Simulation summary

## triclinic C₁₇H₁₅BrO (P1̄)
r2SCAN+rVV10 results
mean Bader charge on carbon atoms: 0.03 e
mean Bader charge on hydrogen atoms: 0.05 e
mean Bader charge on oxygen atoms: -1.19 e
mean Bader charge on bromine atoms: -0.11 e

## triclinic Bi₁₄O₂₄Se (P1)
DFT-r2SCAN results
mean Bader charge on bismuth atoms: 1.92 e
mean Bader charge on selenium atoms: 2.91 e
mean Bader charge on oxygen atoms: -1.24 e

## La3Ga8 (Immm)
DFT-r2SCAN results
remark: metallic, and in good metals electrons carry most of the heat
bulk-to-shear modulus ratio: 1.49
vl: 4.57 km/s
vt: 2.72 km/s
average sound velocity: 3.01 km/s
θD: 320 K
minimal lattice thermal conductivity (k_min): 0.71 W/m-K

## orthorhombic Ba₆OSb₃ (Cmc2₁)
r2SCAN+rVV10 results
mean Bader charge on barium atoms: 1.25 e
mean Bader charge on antimony atoms: -2.01 e
mean Bader charge on oxygen atoms: -1.48 e

## hexagonal Bi₇In₁₂Sn₂ (P6̄)
r2SCAN+rVV10 results
number of electrons in occupied 5s states per In atom: 1.4
normalized first moment of the occupied In 5s projected density of states about EF: -4.73 eV
number of electrons in occupied 5p states per In atom: 1.7
normalized first moment of the occupied In 5p projected density of states about EF: -3.43 eV
number of electrons in occupied 5s states per Sn atom: 1.7
normalized first moment of the occupied Sn 5s projected density of states about EF: -6.44 eV

## CH7F5N6O2S (P-1)
DFT-HSE06 results
calculated band gap: 5.12 eV

## orthorhombic Ag₂HfK₂S₄ (C222)
r2SCAN+rVV10 results
energy spacing of the two uppermost valence bands: 0.24 eV

## B1 aluminum nitride
DFT-r2SCAN results
number of electrons in occupied 3p states per Al atom: 0.8
occupied Al 3p band centre relative to the VBM: -4.49 eV
number of electrons in occupied 2p states per N atom: 4.6
occupied N 2p band centre relative to the VBM: -3.32 eV